Computed values

formula  case  method  remark  oxygen K-edge photoabsorption onset (defined by σ reaching 0.25 Mb) [eV]  centroid energy of the O K-edge absorption spectrum between 528 and 548 eV [eV]  O K-edge XANES peak energy (peak 1 of 2) [eV]  absorption peak position E_peak at the O K edge (peak 2 of 2) [eV]
amorphous InGaZnO4 generated with a cooling rate of 270 K/ps  O atom (neighbours Ga at 1.85 Å (which has 4 O), Zn at 1.91 Å (4 O), Zn at 1.97 Å (4 O)), quenched, defect-free, sample ID 1, 1 eV broadening applied, energy calibrant: measured ZnO peak  LAK with a full core hole on r2SCAN geometries  such values missed their lab check; a learned potential made the glass  531.53  538.30  535.4  540.7